First-principles data

Calculations on the aq. reaction producing SiH₃(CH₃) + SiF₃(OH) from SiF₃(SiH₂CH₃) + H₂O (un-ionized molecules at 1 M in pure water, without explicit solvation) with PBE0-D3(BJ)/SMD//B3LYP-D4 (remark: checked against only a few measurements) yield a G(products) − G(reactants) at 25 °C of -100.9 kJ/mol. With DLPNO-CCSD(T)/CBS//B3LYP-D4 plus ωB97M-V/SMD solvation, we obtain for the aqueous process yielding SiF(OSiH₃)₂(OC(O)(CH₃)) + SiH₃(OH) from CH₃COOH + SiF(OSiH₃)₃ (un-ionized molecules at 1 M in pure water, without explicit solvation) (remark: checked against only a few measurements) a G(products) − G(reactants) at 25 °C of 31.2 kJ/mol. Calculations on the aq. reaction producing SiHF(OH)(GeH₃) + H₂ from HF + SiH₂(OH)(GeH₃) (un-ionized molecules at 1 M in pure water, without explicit solvation) with DLPNO-CCSD(T)/CBS//B3LYP-D4 plus ωB97M-V/SMD solvation (remark: checked against only a few measurements; the continuum hydrates HF too weakly) yield a G(products) − G(reactants) at 25 °C of -112.3 kJ/mol. With ωB97M-V/SMD//B3LYP-D4, we obtain for the aqueous reaction H2O + C2H8O2Si2 (SMILES O[Si]1(O)C[SiH2]C1) → Si(OH)3(CH2SiH2CH3) (undissociated molecules at 1 mol/L in pure water, no explicit solvent) (remark: checked against only a few measurements) a G(products) − G(reactants) at 25 °C of -151.0 kJ/mol and an electronic energy of reaction of -186.7 kJ/mol. With ωB97M-V/C-PCM//B3LYP-D4, we obtain for the step Si(OH)₃(N(CH₃)(SiH₃)) + HF → SiH₃(NHCH₃) + SiF(OH)₃ in aqueous medium (un-ionized molecules at 1 M in pure water, without explicit solvation) (remark: checked against only a few measurements) a G(products) − G(reactants) at 25 °C of -79.1 kJ/mol. With PBE0-D3(BJ)/SMD//B3LYP-D4, we obtain for the aqueous reaction HBr + Zn(OH)(TeH)(H2O)2 → ZnBr(OH)(H2O)2 + TeH2 (undissociated molecules at 1 mol/L in pure water, no explicit solvent) (remark: checked against only a few measurements) a G(products) − G(reactants) at 25 °C of -45.5 kJ/mol. With r2SCAN-D4/SMD//B3LYP-D4, we obtain for HCl + In(OH)₂(NHInF₂(H₂O))(H₂O) → In(OH)₂(NH₂)(H₂O) + InF₂Cl(H₂O) in aqueous solution (un-ionized molecules at 1 M in pure water, without explicit solvation) (remark: checked against only a few measurements) a G(products) − G(reactants) at 25 °C of -68.4 kJ/mol. Calculations on the aqueous reaction SiF3(CH=CH2) + H2O → CH2(=CH2) + SiF3(OH) (un-ionized molecules at 1 M in pure water, without explicit solvation) with PBE0-D3(BJ)/SMD//B3LYP-D4 (remark: checked against only a few measurements) yield a G(products) − G(reactants) at 25 °C of -85.8 kJ/mol. With r2SCAN-D4/SMD//B3LYP-D4, we obtain for the step SiF₃(N(CH₃)(SiH₃)) + HF → SiH₃(NHCH₃) + SiF₄ in aqueous medium (un-ionized molecules at 1 M in pure water, without explicit solvation) (remark: checked against only a few measurements; the continuum hydrates HF too weakly) a G(products) − G(reactants) at 25 °C of -53.7 kJ/mol. Calculations on the aqueous reaction CH3C(O)OOH + [SiF3(SiH2BH3)]⁻ → CH3COOH + [SiF3(OSiH2BH3)]⁻ (undissociated molecules at 1 mol/L in pure water, no explicit solvent) with ωB97M-V/SMD//B3LYP-D4 (remark: checked against only a few measurements) yield a G(products) − G(reactants) at 25 °C of -528.1 kJ/mol and an electronic energy of reaction of -535.1 kJ/mol. Calculations on the aq. reaction producing H₂O + Ge(OOH)(SiH₃)₃ from H₂O₂ + Ge(OH)(SiH₃)₃ (un-ionized molecules at 1 M in pure water, without explicit solvation) with ωB97M-V/SMD//B3LYP-D4 (remark: checked against only a few measurements) yield a G(products) − G(reactants) at 25 °C of 3.7 kJ/mol and an electronic energy of reaction of -8.1 kJ/mol. With r2SCAN-D4/SMD//B3LYP-D4, we obtain for the aq. reaction producing HCl + Ge(OH)(SiH₃)₃ from HOCl + GeH(SiH₃)₃ (un-ionized molecules at 1 M in pure water, without explicit solvation) (remark: checked against only a few measurements) a G(products) − G(reactants) at 25 °C of -255.4 kJ/mol. Calculations on the aq. reaction producing GeH₃(ONH₂) + GeH₄ from NH₂OH + GeH₃(GeH₃) (un-ionized molecules at 1 M in pure water, without explicit solvation) with r2SCAN-D4/SMD//B3LYP-D4 (remark: checked against only a few measurements) yield a G(products) − G(reactants) at 25 °C of 13.0 kJ/mol. With LC-ωPBE-D3(BJ)/SMD//B3LYP-D4, we obtain for the aq. reaction producing H₂SO₄ + Si(SiH₃)₃(OSiH₃) from S(O)₂(OH)(OOH) + Si(SiH₃)₄ (un-ionized molecules at 1 M in pure water, without explicit solvation) (remark: checked against only a few measurements) a G(products) − G(reactants) at 25 °C of -479.5 kJ/mol. Calculations on the aqueous reaction H2O2 + Si(OH)(GeH3)2(SiH3) → H2O + Si(OH)(GeH3)(SiH3)(OGeH3) (undissociated molecules at 1 mol/L in pure water, no explicit solvent) with r2SCAN-D4/SMD//B3LYP-D4 (remark: checked against only a few measurements) yield a G(products) − G(reactants) at 25 °C of -433.7 kJ/mol. Calculations on the aq. reaction producing SiH₃(NH₂) + Si(NH₂)(OOH)(OSiH₃)₂ from Si(NH₂)(OSiH₃)₂(NHSiH₃) + H₂O₂ (un-ionized molecules at 1 M in pure water, without explicit solvation) with ωB97M-V/SMD//B3LYP-D4 (remark: checked against only a few measurements) yield a G(products) − G(reactants) at 25 °C of -14.5 kJ/mol and an electronic energy of reaction of -11.9 kJ/mol.